DFT-r2SCAN run on cubic Ru2MnIn intermetallic (space group Fm-3m) finished: modulus of elasticity in shear = 94 GPa, E = 242 GPa
DFT-r2SCAN run on (101) monoclinic Sc5O2N3 surface (space group C2/m) finished: electron work function = 2.05 eV
r²SCAN+rVV10 run on NdOBr (space group P4/nmm) finished: ΔHf = -3.21 eV atom⁻¹
an optimally tuned hybrid (PBE-based, with a spin-orbit correction) run on CaIn2As2 (space group R-3m) finished: calculated difference between the minimum direct gap and the fundamental gap with the optimally tuned hybrid functional = 0.00 eV
DFT-r2SCAN run on monoclinic Ba5Nb2O11 (space group C2/c) finished: ion-clamped dielectric constant (r²SCAN) = 4.03
DFT-r2SCAN run on Ba16GdSc15O40 (space group P1) finished: calculated VBM–CBM gap = 3.08 eV
r²SCAN0 run on Lu5MgSc5SiO18 (space group Cm) finished: cell volume per atom = 12.3 Å^3/atom
DFT-r2SCAN run on monoclinic copper titanium oxide (Cu3TiO4) (space group C2/m) finished: magnetization M = 0.00 μB/atom
r²SCAN+rVV10 run on Na12Ag3GaCl16 (space group Im-3m) finished: density = 2.95 g/cc, E_coh = 3.25 eV atom⁻¹
the study of a defect (r²SCAN+rVV10, against HSE06's band edges) run on orthorhombic lithium zinc gallium sulfide (LiZn2GaS4) (space group Pmn21), P on the S site finished: ΔEf of the defect at midgap under optimal growth conditions for its formation = 1.19 eV
r²SCAN+rVV10 run on Li3Sb(OH)6F2 (space group R-3m) finished: density = 3.26 g/cc, E_hull (compound itself excluded from the hull) = 39 meV/atom, E_coh = 3.99 eV atom⁻¹
DFT-r2SCAN run on Ti2Ga5Ge (space group P42/nnm) finished: modulus of elasticity in shear = 84 GPa, E = 201 GPa